DFT results

Crystal & Method & Line resistivity at 8 nm linewidth and 300 K (square cross-section, r2SCAN) [micro-ohm cm] \\
\hline
B2 AlIr & r2SCAN & 40.0 \\